First-principles data

compound; space group; theory; cell volume per atom [Å³ per atom]
PbTi3O7; P21/m; PBEsol; 12.1
Rb2SrCdAs2; P-4m2; HSE06; 33.9